First-principles data

compound; space group; case; lab value; theory; result
alpha-NbPd3; -; -; -; r²SCAN; "crystallographic density Dx 11.20 g cm⁻³; formation energy ΔEcp relative to the most competing phases -41 meV per atom; cohesive energy of the solid 5.11 eV per atom; electronic density of states at the Fermi level N(EF) 0.46 per eV per atom"
nitratine (nitrate of soda); R-3c; -; density = 2.257 g/cm³ (given as specific gravity), cohesive energy = 1795.4 kJ/mol, or 3.7216 eV per atom (298 K); r²SCAN; "crystallographic density Dx 2.33 g cm⁻³; formation energy ΔEcp relative to the most competing phases -252 meV per atom; cohesive energy of the solid 3.86 eV per atom"
CsBa2Br5; P21/c; -; CsBa2Br5 (P21/c): density = 4.48 g/cm³ (single crystal, Eu-doped); r2SCAN+rVV10; "crystallographic density Dx 4.56 g cm⁻³; formation energy ΔEcp relative to the most competing phases -7 meV per atom; cohesive energy of the solid 4.02 eV per atom"
AlAsO4; Pnma; -; AlAsO4 (alarsite, P3121): density = 3.32 g/cm³; r²SCAN; "crystallographic density Dx 4.34 g cm⁻³; formation energy ΔEcp relative to the most competing phases 27 meV per atom; cohesive energy of the solid 5.12 eV per atom"
B2 KCl; Pm-3m; -; KCl (Fm-3m): density = 1.984 g/cm³ (single crystal, 293 K), cohesive energy = 647.67 kJ/mol (enthalpy of atomisation at 298 K); r2SCAN+rVV10; "crystallographic density Dx 2.38 g cm⁻³; cohesive energy of the solid 3.38 eV per atom"
LaMgAlS4; I222; -; -; r²SCAN; "crystallographic density Dx 3.30 g cm⁻³; formation energy ΔEcp relative to the most competing phases 94 meV per atom; cohesive energy of the solid 4.77 eV per atom"
potassium tetrafluorocuprate(II) (K2CuF4); Cmce; -; K2CuF4 (tetragonal): density = 3.31 g/cm³ (298 K, X-ray density); r²SCAN; "crystallographic density Dx 3.35 g cm⁻³; formation energy ΔEcp relative to the most competing phases -6 meV per atom; cohesive energy of the solid 3.86 eV per atom"
BeGa2As2I2; P-421m; -; -; r2SCAN+rVV10; "crystallographic density Dx 4.97 g cm⁻³; formation energy ΔEcp relative to the most competing phases 50 meV per atom; cohesive energy of the solid 3.19 eV per atom"
Y2B2Cl; P-6m2; -; -; r²SCAN; "crystallographic density Dx 4.97 g cm⁻³; formation energy ΔEcp relative to the most competing phases 45 meV per atom; cohesive energy of the solid 5.48 eV per atom; electronic density of states at the Fermi level N(EF) 0.28 per eV per atom"
NdFeSi; P4/nmm; no spin; -; r²SCAN; "crystallographic density Dx 6.61 g cm⁻³; electronic density of states at the Fermi level N(EF) 0.942 per eV per atom"
CaIn; Pm-3m; -; -; r²SCAN; "crystallographic density Dx 4.55 g cm⁻³; formation energy ΔEcp relative to the most competing phases 7 meV per atom; cohesive energy of the solid 2.82 eV per atom; electronic density of states at the Fermi level N(EF) 0.43 per eV per atom"
BiICl2; P21/m; -; -; vdW-DF3-opt2; "crystallographic density Dx 5.81 g cm⁻³; formation energy ΔEcp relative to the most competing phases 22 meV per atom"
zinc(II) hydroxide (Zn(OH)2); P2_1/c; -; Zn(OH)2 (ε, P212121): density = 3.053 g/cm³; r2SCAN+rVV10; "crystallographic density Dx 4.26 g cm⁻³; formation energy ΔEcp relative to the most competing phases 51 meV per atom; cohesive energy of the solid 3.67 eV per atom"
NaCl-type lutetium monotelluride; -; -; -; GGA-PBE; "crystallographic density Dx 9.09 g cm⁻³; formation energy ΔEcp relative to the most competing phases 62 meV per atom; cohesive energy of the solid 4.34 eV per atom; electronic density of states at the Fermi level N(EF) 0.60 per eV per atom"
KBaI3; R-3; -; -; r2SCAN+rVV10; "crystallographic density Dx 3.64 g cm⁻³; cohesive energy of the solid 3.37 eV per atom"
Ba2CuO2I; Pmmn; -; -; r²SCAN; "crystallographic density Dx 4.59 g cm⁻³; formation energy ΔEcp relative to the most competing phases 20 meV per atom; cohesive energy of the solid 4.62 eV per atom"